isolated neutral Os–Os diatomic system, lowest electronic state found, the interaction energy over the bare nuclei's repulsion
functional: scalar-relativistic r2SCAN
remark: not checked against measurements; lacks spin-orbit coupling, which matters here
V(r)/[Z₁Z₂e²/(4πε₀r)] at a separation of 1.8 Å: -2.79e-05
V(r)/[Z₁Z₂e²/(4πε₀r)] at a separation of 2 Å: -9.24e-05

isolated Xe⁰–Ba⁰ atom pair, lowest electronic state found, the interaction energy over the bare nuclei's repulsion
functional: scalar-relativistic r2SCAN
remark: not checked against measurements
V(r)/[Z₁Z₂e²/(4πε₀r)] at a separation of 3.75 Å: 1.15e-05
V(r)/[Z₁Z₂e²/(4πε₀r)] at a separation of 4 Å: 8.76e-06
V(r)/[Z₁Z₂e²/(4πε₀r)] at a separation of 4.4 Å: 5.94e-06

an isolated pair of neutral Li and Zn atoms, lowest electronic state found, the interaction energy over the bare nuclei's repulsion
functional: scalar-relativistic r2SCAN
remark: not checked against measurements
V(r)/[Z₁Z₂e²/(4πε₀r)] at a separation of 0.07 Å: 0.594
V(r)/[Z₁Z₂e²/(4πε₀r)] at a separation of 0.1 Å: 0.497
V(r)/[Z₁Z₂e²/(4πε₀r)] at a separation of 0.125 Å: 0.434
V(r)/[Z₁Z₂e²/(4πε₀r)] at a separation of 0.15 Å: 0.380
V(r)/[Z₁Z₂e²/(4πε₀r)] at a separation of 0.2 Å: 0.291
V(r)/[Z₁Z₂e²/(4πε₀r)] at a separation of 0.25 Å: 0.223

isolated Ge⁰–Zr⁰ atom pair, lowest electronic state found, the interaction energy over the bare nuclei's repulsion
functional: scalar-relativistic r2SCAN
remark: not checked against measurements; r2SCAN's free Zr atom has a configuration that isn't the lowest in CCSD(T)
V(r)/[Z₁Z₂e²/(4πε₀r)] at a separation of 1.6 Å: 0.000883
V(r)/[Z₁Z₂e²/(4πε₀r)] at a separation of 1.8 Å: 0.000239
V(r)/[Z₁Z₂e²/(4πε₀r)] at a separation of 2 Å: -0.000101
V(r)/[Z₁Z₂e²/(4πε₀r)] at a separation of 2.2 Å: -0.000253

isolated P⁰–Re⁰ atom pair, lowest electronic state found, the interaction energy over the bare nuclei's repulsion
functional: scalar-relativistic r2SCAN
remark: not checked against measurements
V(r)/[Z₁Z₂e²/(4πε₀r)] at a separation of 0.25 Å: 0.161
V(r)/[Z₁Z₂e²/(4πε₀r)] at a separation of 0.3 Å: 0.123
V(r)/[Z₁Z₂e²/(4πε₀r)] at a separation of 0.35 Å: 0.0961
V(r)/[Z₁Z₂e²/(4πε₀r)] at a separation of 0.4 Å: 0.0763
V(r)/[Z₁Z₂e²/(4πε₀r)] at a separation of 0.45 Å: 0.0608
V(r)/[Z₁Z₂e²/(4πε₀r)] at a separation of 0.5 Å: 0.0486

isolated Ca⁰–Tl⁰ atom pair, lowest electronic state found, the interaction energy over the bare nuclei's repulsion
functional: scalar-relativistic r2SCAN
remark: not checked against measurements; lacks spin-orbit coupling, which matters here
V(r)/[Z₁Z₂e²/(4πε₀r)] at a separation of 1.6 Å: 0.00132
V(r)/[Z₁Z₂e²/(4πε₀r)] at a separation of 1.8 Å: 0.000720
V(r)/[Z₁Z₂e²/(4πε₀r)] at a separation of 2 Å: 0.000369
V(r)/[Z₁Z₂e²/(4πε₀r)] at a separation of 2.2 Å: 0.000159
V(r)/[Z₁Z₂e²/(4πε₀r)] at a separation of 2.4 Å: 3.81e-05
V(r)/[Z₁Z₂e²/(4πε₀r)] at a separation of 2.6 Å: -2.52e-05

an isolated pair of neutral Li and As atoms, lowest electronic state found, the interaction energy over the bare nuclei's repulsion
functional: scalar-relativistic r2SCAN
remark: not checked against measurements
V(r)/[Z₁Z₂e²/(4πε₀r)] at a separation of 0.8 Å: 0.0279
V(r)/[Z₁Z₂e²/(4πε₀r)] at a separation of 0.9 Å: 0.0201
V(r)/[Z₁Z₂e²/(4πε₀r)] at a separation of 1 Å: 0.0149
V(r)/[Z₁Z₂e²/(4πε₀r)] at a separation of 1.1 Å: 0.0113
V(r)/[Z₁Z₂e²/(4πε₀r)] at a separation of 1.2 Å: 0.00868
V(r)/[Z₁Z₂e²/(4πε₀r)] at a separation of 1.3 Å: 0.00670

isolated Tl⁰–Bi⁰ atom pair, lowest electronic state found, the interaction energy over the bare nuclei's repulsion
functional: scalar-relativistic r2SCAN
remark: not checked against measurements; lacks spin-orbit coupling, which matters here
V(r)/[Z₁Z₂e²/(4πε₀r)] at a separation of 2 Å: 0.000109
V(r)/[Z₁Z₂e²/(4πε₀r)] at a separation of 2.2 Å: 3.72e-05
V(r)/[Z₁Z₂e²/(4πε₀r)] at a separation of 2.4 Å: -6.35e-06
V(r)/[Z₁Z₂e²/(4πε₀r)] at a separation of 2.6 Å: -2.76e-05

isolated Cu⁰–Hf⁰ atom pair, lowest electronic state found, the interaction energy over the bare nuclei's repulsion
functional: scalar-relativistic r2SCAN
remark: not checked against measurements; lacks spin-orbit coupling, which matters here
V(r)/[Z₁Z₂e²/(4πε₀r)] at a separation of 1 Å: 0.00468
V(r)/[Z₁Z₂e²/(4πε₀r)] at a separation of 1.1 Å: 0.00313
V(r)/[Z₁Z₂e²/(4πε₀r)] at a separation of 1.2 Å: 0.00208
V(r)/[Z₁Z₂e²/(4πε₀r)] at a separation of 1.3 Å: 0.00137
V(r)/[Z₁Z₂e²/(4πε₀r)] at a separation of 1.4 Å: 0.000900
V(r)/[Z₁Z₂e²/(4πε₀r)] at a separation of 1.5 Å: 0.000578

isolated V⁰–Co⁰ atom pair, lowest electronic state found, the interaction energy over the bare nuclei's repulsion
functional: scalar-relativistic r2SCAN
remark: not checked against measurements; r2SCAN's free V atom has a configuration that isn't the lowest in CCSD(T); r2SCAN's free Co atom has a configuration that isn't the lowest in CCSD(T)
V(r)/[Z₁Z₂e²/(4πε₀r)] at a separation of 0.8 Å: 0.0146
V(r)/[Z₁Z₂e²/(4πε₀r)] at a separation of 0.9 Å: 0.00948
V(r)/[Z₁Z₂e²/(4πε₀r)] at a separation of 1 Å: 0.00601
V(r)/[Z₁Z₂e²/(4πε₀r)] at a separation of 1.1 Å: 0.00362
V(r)/[Z₁Z₂e²/(4πε₀r)] at a separation of 1.2 Å: 0.00202
V(r)/[Z₁Z₂e²/(4πε₀r)] at a separation of 1.3 Å: 0.000998

isolated Kr⁰–W⁰ atom pair, lowest electronic state found, the interaction energy over the bare nuclei's repulsion
functional: scalar-relativistic r2SCAN
remark: not checked against measurements; lacks spin-orbit coupling, which matters here
V(r)/[Z₁Z₂e²/(4πε₀r)] at a separation of 1.1 Å: 0.00413
V(r)/[Z₁Z₂e²/(4πε₀r)] at a separation of 1.2 Å: 0.00297
V(r)/[Z₁Z₂e²/(4πε₀r)] at a separation of 1.3 Å: 0.00216
V(r)/[Z₁Z₂e²/(4πε₀r)] at a separation of 1.4 Å: 0.00157
V(r)/[Z₁Z₂e²/(4πε₀r)] at a separation of 1.5 Å: 0.00113
V(r)/[Z₁Z₂e²/(4πε₀r)] at a separation of 1.6 Å: 0.000810

isolated Be⁰–Kr⁰ atom pair, lowest electronic state found, the interaction energy over the bare nuclei's repulsion
functional: scalar-relativistic r2SCAN
remark: not checked against measurements
V(r)/[Z₁Z₂e²/(4πε₀r)] at a separation of 0.8 Å: 0.0346
V(r)/[Z₁Z₂e²/(4πε₀r)] at a separation of 0.9 Å: 0.0265
V(r)/[Z₁Z₂e²/(4πε₀r)] at a separation of 1 Å: 0.0201
V(r)/[Z₁Z₂e²/(4πε₀r)] at a separation of 1.1 Å: 0.0150
V(r)/[Z₁Z₂e²/(4πε₀r)] at a separation of 1.2 Å: 0.0111
V(r)/[Z₁Z₂e²/(4πε₀r)] at a separation of 1.3 Å: 0.00824